DFT results

| crystal | space group | system | method | remark | result |
|---|---|---|---|---|---|
| HfZrO4 | Pc | vacancy of O next to a vacancy of Zr, polar orthorhombic phase, Hf and Zr in alternate (001) planes, charge -2, on the O site with 2 Zr at 2.04 to 2.16 Å and 1 Hf at 2.13 Å, atom: Zr with 6 O at 2.00 to 2.26 Å, 2.4 Å from the defect | HSE06 ΔSCF on r2SCAN geometries | such values missed their lab check, which had only other elements | Zr 3d core-level shift relative to the perfect crystal -0.19 eV |
| an isolated pair of neutral Na and Nb atoms | - | lowest electronic state found, head-on collision, by centre-of-mass energy | scalar-relativistic LDA | not checked against measurements | closest-approach distance at 1000 eV 0.4854 Å; closest-approach distance at 3000 eV 0.3173 Å |
| 4-layer stack of BN in Ab Ba Ab Ba stacking | - | site letters run upward through the stack, cations lowercase and anions uppercase | optB86b-vdW | not checked against measurements | site-averaged electrostatic potential difference φ_2 − φ_1 (layers indexed bottom to top) 23.9 mV; site-averaged electrostatic potential difference φ_3 − φ_2 (layers indexed bottom to top) 0.0 mV; site-averaged electrostatic potential difference φ_4 − φ_3 (layers indexed bottom to top) -23.9 mV |
| zinc blende GaN with Ca on 8.33% of the cation sites and Ti on 8.33% of the cation sites | - | stress-free, one quasi-random Ga40Ca4Ti4N48 cell | r2SCAN+rVV10 | not checked against measurements | a 4.557 Å |